Simulation summary

C4H5N3O5 (P-1), at 2 GPa / r2SCAN+D3(BJ) (remark: doubtful) / CBM effective mass: 4.83 m0
Hf₄Co₂NiPt (Pm), under an applied pressure of 20 GPa / r2SCAN meta-GGA / V/N: 14.9 Å^3/atom